Computed values

Calculations on Rh2NiAl3 [P4/mmm] with MS-B86bl yield an electronic DOS in a window of about ±0.2 eV centered on the Fermi energy of 0.400 states/eV per atom.
With PBEsol, we obtain for the (010) surface of Ta2Co3Cu3 [Cm] (3.6 Å film) an electronic DOS in a window of about ±0.2 eV centered on the Fermi energy of 0.805 states/eV per atom, a spin polarization near E_F of -40.28 % and a largest atomic spin magnetic moment of 1.319 μ_B.
With WC, we obtain for Pt2Ag5 [C2/m] an electronic DOS in a window of about ±0.2 eV centered on the Fermi energy of 0.338 states/eV per atom.
Calculations on Ir3Rh (0001) [P63/mmc] (slab thickness = 4.4 Å) with r2SCAN+rVV10 yield an electronic DOS in a window of about ±0.2 eV centered on the Fermi energy of 1.413 states/eV per atom.
With HSE06, we obtain for Au5Ag4 [I4/mmm] an electronic DOS in a window of about ±0.2 eV centered on the Fermi energy of 0.227 states/eV per atom.
Calculations on Co3Zn2Ge2 (0001) [R-3m] (slab thickness = 19.3 Å) with HSE06 yield an electronic DOS in a window of about ±0.2 eV centered on the Fermi energy of 0.335 states/eV per atom.
With LDA, we obtain for the (110) surface of Zr2Ni2In [Cmmm] (15.0 Å film) an electronic DOS in a window of about ±0.2 eV centered on the Fermi energy of 0.875 states/eV per atom.
With r2SCAN+rVV10, we obtain for BaNiGa2 (001) [Cmcm] (slab thickness = 14.1 Å) an electronic DOS in a window of about ±0.2 eV centered on the Fermi energy of 0.622 states/eV per atom.
Calculations on a (001) surface slab of Ta3Mo (approx. thickness: 11 Å, orientation: {332} (parent cubic basis)) with LDA yield an electronic DOS in a window of about ±0.2 eV centered on the Fermi energy of 0.905 states/eV per atom.
With optB86b-vdW, we obtain for IrNiGe2 (110) [Pmc21] (slab thickness = 9.1 Å) an electronic DOS in a window of about ±0.2 eV centered on the Fermi energy of 0.486 states/eV per atom.
Calculations on V2Au (001) [C2/m] (slab thickness = 17.7 Å) with PBEsol yield an electronic DOS in a window of about ±0.2 eV centered on the Fermi energy of 1.079 states/eV per atom.
With HSE06, we obtain for WRu2Zn (110) [P4/mmm] (slab thickness = 6.5 Å) an electronic DOS in a window of about ±0.2 eV centered on the Fermi energy of 0.644 states/eV per atom.
With r2SCAN+SOC, we obtain for SrLa5Ag6 (100) [Cmmm] (slab thickness = 8.0 Å) an electronic DOS in a window of about ±0.2 eV centered on the Fermi energy of 0.951 states/eV per atom.
Calculations on TiVFeCo [F-43m] with BEEF-vdW yield an electronic DOS in a window of about ±0.2 eV centered on the Fermi energy of 0.948 states/eV per atom, a Fermi-surface average of v_F of 2.280 10⁵ m/s, a spin polarization near E_F of 63.37 % and a largest atomic spin magnetic moment of 1.116 μ_B.
With HSEsol, we obtain for Ti3AsSe3 (0001) [P63/m] (slab thickness = 8.8 Å) an electronic DOS in a window of about ±0.2 eV centered on the Fermi energy of 0.682 states/eV per atom.
With r2SCAN+rVV10, we obtain for NiSn (10-10) [P63/mmc] (slab thickness = 13.6 Å) an electronic DOS in a window of about ±0.2 eV centered on the Fermi energy of 0.531 states/eV per atom.
With HSE06, we obtain for ZrIn2 (001) [I41/amd] (slab thickness = 6.8 Å) (remark: doubtful) an electronic DOS in a window of about ±0.2 eV centered on the Fermi energy of 0.404 states/eV per atom.
Calculations on the (10-10) surface of LuCuIn [P-62m] (18.9 Å film) with r2SCAN yield an electronic DOS in a window of about ±0.2 eV centered on the Fermi energy of 0.509 states/eV per atom.
Calculations on the (110) surface of Nb4VRu [P4/mmm] (11.2 Å film) with PBEsol (remark: doubtful) yield an electronic DOS in a window of about ±0.2 eV centered on the Fermi energy of 1.031 states/eV per atom.
With r2SCAN, we obtain for Ca3AuIn3Ge2 [P-62m] an electronic DOS in a window of about ±0.2 eV centered on the Fermi energy of 0.185 states/eV per atom.
Calculations on Nb5W3 [P4/mmm] with rev-vdW-DF2 yield an electronic DOS in a window of about ±0.2 eV centered on the Fermi energy of 0.809 states/eV per atom.
Calculations on Ba2Zn (110) [I4/mmm] (slab thickness = 8.6 Å) with r2SCAN yield an electronic DOS in a window of about ±0.2 eV centered on the Fermi energy of 1.036 states/eV per atom.
With HSE06, we obtain for TaMo6 [R-3] an electronic DOS in a window of about ±0.2 eV centered on the Fermi energy of 0.398 states/eV per atom.
With r2SCAN, we obtain for the (010) surface of Sc2RuGeSi [C2/m] (6.1 Å film) an electronic DOS in a window of about ±0.2 eV centered on the Fermi energy of 0.674 states/eV per atom.
Calculations on Ca2Cu2Si [C2/c] with r2SCAN yield an electronic DOS in a window of about ±0.2 eV centered on the Fermi energy of 0.311 states/eV per atom.
Calculations on a (001) surface slab of LaAuIn (with a thickness of about 12 Å, orientation given in the ordered crystal's own axes) with HISS+SOC yield an electronic DOS in a window of about ±0.2 eV centered on the Fermi energy of 0.537 states/eV per atom.
With r2SCAN+SOC, we obtain for the (100) surface of TiNb2Ga2 [P4/mbm] (13.6 Å film) an electronic DOS in a window of about ±0.2 eV centered on the Fermi energy of 0.890 states/eV per atom.
With WC, we obtain for Pt2NiZn (100) [I4/mmm] (slab thickness = 7.8 Å) an electronic DOS in a window of about ±0.2 eV centered on the Fermi energy of 1.026 states/eV per atom, a spin polarization near E_F of -41.00 % and a largest atomic spin magnetic moment of 0.688 μ_B.
Calculations on Ti5TaRu6 (001) [Immm] (slab thickness = 19.5 Å) with HSE06 yield an electronic DOS in a window of about ±0.2 eV centered on the Fermi energy of 0.378 states/eV per atom.
With HSE06, we obtain for WNi3 (0001) [P63/mmc] (slab thickness = 8.4 Å) an electronic DOS in a window of about ±0.2 eV centered on the Fermi energy of 0.347 states/eV per atom.
Calculations on NbWB (001) [Cmcm] (slab thickness = 6.3 Å) with r2SCAN+SOC yield an electronic DOS in a window of about ±0.2 eV centered on the Fermi energy of 0.480 states/eV per atom.
With HISS+SOC, we obtain for Y2Pt4InGa (10-10) [P-3m1] (slab thickness = 11.5 Å) an electronic DOS in a window of about ±0.2 eV centered on the Fermi energy of 0.406 states/eV per atom.